Simulation summary

When a sheet of Zr4S7Se [Cm] (3 layers) is calculated with HSE06+D3 (remark: doubtful), the ionization energy is 6.86 eV. When the trigonal Ti2SnO6(10-11) surface [P-31m, no. 162] (12.4 Å thin film) is calculated with HISS+SOC, the ionization energy is 9.11 eV. When the tetragonal CaSnS2(100) surface [P4/nmm, no. 129] (8.1 Å thin film) is calculated with PBEsol, the ionization energy is 4.80 eV. We ran HISS on the monoclinic Mg2CdTe3(010) surface [Cc, no. 9] (20.5 Å thin film) and found that its ionization energy is 6.49 eV. We ran HSE06 on the (11-20) surface of CdO [P63/mmc] (9.6 Å film) and found that its ionization energy is 5.91 eV. When the (100) surface of RbNa2TaSe4 [I-42m] (15.1 Å film) is calculated with r2SCAN+D3(BJ), the ionization energy is 6.10 eV. We ran r²SCAN on the (11-20) surface of Rb2LiRhBr6 [P-3m1] (7.3 Å film) and found that its ionization energy is 6.02 eV. We ran PBEsol on the monoclinic Sc2GaAlN4(010) surface [C2/m, no. 12] (4.6 Å thin film) and found that its ionization energy is 3.94 eV.